According to LDA, AsO6SbSc2 (space group Pm, No. 6) (remark: doubtful: it includes the strain energy of another functional's geometry) has a mixing energy relative to ScAsO3 and ScSbO3 in the R3m structure of 2.800 meV/atom.